transition-state theory on HSE06-D3(BJ)//r2SCAN+rVV10 predicts that the reaction MoF6 → MoF5* + F* at a full inhibitor layer of acetic acid (bound by AcOH + OH* → C2H3O2* + H2O; 3.4 per nm²) on amorphous SiO2 with 4.1 OH/nm² (cell footprint 1.45 nm², gas pressure set to 10 Pa) (remark: not checked against measurements; an unconfirmed saddle; one patch of a glass that a learned potential made; the slab has a lower form; with estimated vibrations) has a log k (base 10, k in s⁻¹) for the surface reaction from the adsorbed state at 400 °C of 1.3.